DFT results

formula, space group, case, functional, phonon frequency at 50% of cumulative κ_lat (grain size 100 nm) [1/cm], phonon frequency at 90% of cumulative κ_lat (grain size 100 nm) [1/cm]
Pt2Te3, R-3m, at 600 K, r2SCAN+rVV10, 58, 94
Hf(AsO4)F, "C2/m, No. 12", 300 K, r²SCAN, 73, 243
tetragonal spinel CoMn2O4, -, 600 K, r2SCAN+U, 92, 336
hexagonal BaBr2, "P-62m, No. 189", 300 K, r2SCAN+rVV10, 43, 112
CaGa2Te4, Cccm, at 300 K, r2SCAN+rVV10, 40, 109
La3MoO7, "P212121, No. 19", 300 K, r2SCAN+U, 53, 219
Fe14O15, "P-1, No. 2", 300 K, r2SCAN+U, 80, 202
BaTh(PO4)2, "C2/c, No. 15", 600 K, r²SCAN, 52, 558
LaYbO3, "Pnma, No. 62", 300 K, r²SCAN, 58, 245
SrGe2P2, "R-3m, No. 166", 300 K, r2SCAN+rVV10, 82, 128
K2CuP, Cmcm, at 300 K, r2SCAN+rVV10, 55, 128
Sr2Cu2ZrS5, "C2/m, No. 12", 300 K, r²SCAN, 69, 151
olivine MgCoSiO4, -, 600 K, r2SCAN+U, 103, 343
Sr2ZrO4, "Pbam, No. 55", 600 K, r²SCAN, 90, 277
WMo3Te2Se6, "P3m1, No. 156", 600 K, r2SCAN+rVV10, 77, 127
CaH2P4O12, "P21/c, No. 14", 300 K, r²SCAN, 60, 483